Computed values

Task: estimate the r2SCAN+rVV10 result for a free-standing (111) film of 5 cation layers cut from cubic (Fm-3m) ZrO2 (at -1.5% biaxial strain, bare, held to its symmetry) (remark: the same calculation in HSE06 missed its lab check; keeps its phase only while its symmetry is held; the k-mesh can miss a band edge).
Answer: ionization energy from the bulk VBM averaged over both surfaces 7.34 eV